Relaxed structures from a DFT study of C on Ge's site next to S on Ge's site in Ge (Fd-3m); at the measured lattice

They can include metastable forms, forms that only their symmetry keeps from distorting, and reference structures, such as a clean host or a free molecule. Many lattices were held, and may come from another functional. Learned potentials proposed many of the starting structures, and made any amorphous part.

A supercell with the defect (1 C, 214 Ge and 1 S atoms), relaxed in r2SCAN:
216
Lattice="-16.9712 0.0001 0 -0.0001 16.9732 0 0 0 -16.9735" pbc="T T T"
Ge -16.259 0.724 -16.274
Ge -10.601 0.713 -16.262
Ge -4.94 0.702 -16.251
Ge -13.439 3.557 -16.263
Ge -10.612 6.374 -16.251
Ge -4.941 6.374 -16.256
Ge -13.431 9.211 -16.27
Ge -2.117 9.199 -16.257
Ge -16.238 12.048 -16.273
Ge -10.591 12.028 -16.274
Ge -7.758 14.848 -16.263
Ge -13.426 14.861 -16.276
Ge -2.104 14.856 -16.27
Ge -7.779 3.535 -16.248
Ge -2.118 3.56 -16.245
Ge -16.276 6.437 -16.202
Ge -7.755 9.197 -16.245
Ge -4.878 12.011 -16.202
Ge -12.016 2.141 -14.855
Ge -0.702 2.131 -14.85
Ge -12.031 7.797 -14.852
Ge -14.844 10.627 -14.857
Ge -9.183 10.614 -14.85
Ge -12 13.45 -14.864
Ge -0.689 13.443 -14.857
Ge -14.837 16.288 -14.864
Ge -9.173 16.271 -14.855
Ge -3.519 16.256 -14.852
Ge -6.351 2.125 -14.842
Ge -14.853 4.979 -14.848
Ge -9.189 4.964 -14.842
Ge -3.528 4.988 -14.819
Ge -6.327 7.788 -14.819
Ge -0.688 7.914 -14.755
Ge -3.401 10.627 -14.755
Ge -6.336 13.434 -14.848
Ge -13.429 12.048 -13.463
Ge -16.238 14.858 -13.463
Ge -13.428 0.724 -13.442
Ge -7.757 0.693 -13.428
Ge -2.107 0.699 -13.439
Ge -16.261 3.549 -13.44
Ge -4.938 3.54 -13.425
Ge -10.621 3.558 -13.428
Ge -13.5 6.438 -13.425
Ge -7.774 6.377 -13.425
Ge -2.09 6.413 -13.402
Ge -10.615 9.208 -13.439
Ge -4.902 9.226 -13.402
Ge -7.766 12.026 -13.44
Ge -4.878 14.787 -13.425
Ge -10.591 14.859 -13.443
Ge -16.395 9.521 -13.307
Ge -1.794 11.892 -13.307
C -0.305 11.01 -12.425
Ge -14.851 2.131 -12.028
Ge -9.193 2.121 -12.029
Ge -3.529 2.107 -12.025
Ge -6.378 4.937 -12.021
Ge -0.714 4.945 -12.016
Ge -12.06 4.992 -12.032
Ge -9.207 7.786 -12.025
Ge -14.947 7.914 -12.041
Ge -12.036 10.622 -12.037
Ge -6.37 10.602 -12.016
Ge -3.401 13.34 -12.042
Ge -14.844 13.443 -12.041
Ge -9.183 13.436 -12.028
Ge -6.323 16.227 -12.032
Ge -12.014 16.273 -12.036
Ge -0.693 16.252 -12.037
Ge -3.596 7.719 -11.948
Ge -16.395 11.892 -10.936
Ge -16.262 0.699 -10.622
Ge -10.607 0.707 -10.612
Ge -4.947 0.691 -10.609
Ge -7.79 3.524 -10.598
Ge -2.126 3.521 -10.604
Ge -13.457 3.56 -10.612
Ge -16.299 6.413 -10.64
Ge -10.623 6.368 -10.609
Ge -13.445 9.199 -10.613
Ge -7.793 9.189 -10.603
Ge -10.615 12.024 -10.622
Ge -4.902 11.988 -10.64
Ge -7.755 14.831 -10.612
Ge -2.117 14.842 -10.613
Ge -13.431 14.856 -10.626
Ge -5 6.315 -10.541
S -2.252 9.063 -10.478
Ge -14.947 10.627 -9.329
Ge -0.688 13.34 -9.329
Ge -12.038 2.127 -9.203
Ge -6.372 2.1 -9.196
Ge -0.705 2.107 -9.2
Ge -9.214 4.942 -9.196
Ge -3.559 4.901 -9.171
Ge -14.882 4.988 -9.202
Ge -12.03 7.789 -9.204
Ge -6.414 7.756 -9.171
Ge -9.208 10.611 -9.2
Ge -12.031 13.437 -9.211
Ge -6.327 13.404 -9.202
Ge -9.188 16.249 -9.203
Ge -14.85 16.256 -9.211
Ge -3.526 16.257 -9.204
Ge -0.782 7.719 -9.133
Ge -3.596 10.534 -9.134
Ge -13.5 12.011 -7.852
Ge -16.276 14.787 -7.852
Ge -13.45 0.702 -7.789
Ge -7.786 0.688 -7.776
Ge -2.121 0.691 -7.782
Ge -16.276 3.54 -7.791
Ge -10.626 3.529 -7.776
Ge -4.974 3.498 -7.756
Ge -7.817 6.341 -7.756
Ge -13.446 6.374 -7.788
Ge -16.299 9.225 -7.827
Ge -10.623 9.194 -7.782
Ge -7.774 12.011 -7.791
Ge -2.09 11.987 -7.827
Ge -10.612 14.836 -7.789
Ge -4.941 14.841 -7.788
Ge -2.189 6.314 -7.729
Ge -5 9.126 -7.729
Ge -14.859 2.125 -6.378
Ge -9.202 2.112 -6.366
Ge -3.534 2.1 -6.357
Ge -6.378 4.937 -6.351
Ge -0.709 4.937 -6.351
Ge -12.04 4.952 -6.366
Ge -14.883 7.787 -6.402
Ge -9.214 7.781 -6.357
Ge -12.06 10.617 -6.407
Ge -6.378 10.606 -6.351
Ge -0.714 10.602 -6.36
Ge -14.853 13.434 -6.393
Ge -9.19 13.428 -6.378
Ge -3.528 13.404 -6.402
Ge -6.363 16.247 -6.366
Ge -0.698 16.227 -6.407
Ge -12.023 16.265 -6.383
Ge -3.559 7.756 -6.315
Ge -16.273 0.693 -4.972
Ge -10.617 0.697 -4.951
Ge -16.276 6.377 -4.955
Ge -13.457 9.198 -4.974
Ge -16.261 12.026 -4.963
Ge -10.621 12.013 -4.972
Ge -4.938 12.011 -4.955
Ge -13.439 14.848 -4.971
Ge -2.118 14.83 -4.974
Ge -4.953 0.688 -4.943
Ge -13.454 3.535 -4.949
Ge -7.792 3.523 -4.937
Ge -2.132 3.524 -4.939
Ge -4.974 6.341 -4.913
Ge -10.626 6.362 -4.943
Ge -7.79 9.184 -4.939
Ge -2.126 9.189 -4.935
Ge -7.78 14.833 -4.949
Ge -12.016 13.441 -3.556
Ge -14.846 16.271 -3.556
Ge -12.025 2.127 -3.541
Ge -6.363 2.112 -3.526
Ge -0.701 2.121 -3.535
Ge -3.534 4.942 -3.515
Ge -14.859 4.964 -3.539
Ge -9.202 4.952 -3.526
Ge -12.038 7.789 -3.541
Ge -6.372 7.781 -3.515
Ge -0.705 7.785 -3.521
Ge -14.851 10.614 -3.546
Ge -9.194 10.614 -3.536
Ge -3.53 10.61 -3.521
Ge -6.351 13.428 -3.539
Ge -0.702 13.436 -3.546
Ge -3.526 16.249 -3.541
Ge -9.188 16.262 -3.541
Ge -13.44 0.713 -2.127
Ge -7.778 0.697 -2.112
Ge -2.117 0.706 -2.121
Ge -10.617 3.536 -2.112
Ge -4.953 3.529 -2.103
Ge -16.273 3.558 -2.108
Ge -13.451 6.375 -2.117
Ge -7.786 6.362 -2.103
Ge -2.121 6.368 -2.106
Ge -16.262 9.208 -2.114
Ge -10.608 9.198 -2.121
Ge -4.947 9.194 -2.106
Ge -13.428 12.028 -2.138
Ge -7.757 12.014 -2.108
Ge -2.107 12.024 -2.114
Ge -10.601 14.847 -2.127
Ge -4.94 14.837 -2.117
Ge -16.259 14.859 -2.138
Ge -14.846 2.141 -0.712
Ge -9.187 2.127 -0.703
Ge -3.526 2.127 -0.69
Ge -12.022 4.968 -0.706
Ge -6.363 4.952 -0.688
Ge -0.698 4.992 -0.669
Ge -14.849 7.796 -0.697
Ge -9.187 7.789 -0.69
Ge -3.526 7.789 -0.698
Ge -12.014 10.621 -0.714
Ge -6.323 10.617 -0.669
Ge -0.693 10.622 -0.693
Ge -9.173 13.441 -0.712
Ge -3.519 13.437 -0.697
Ge -14.837 13.45 -0.729
Ge -12.012 16.276 -0.717
Ge -6.347 16.265 -0.706
Ge -0.694 16.273 -0.714
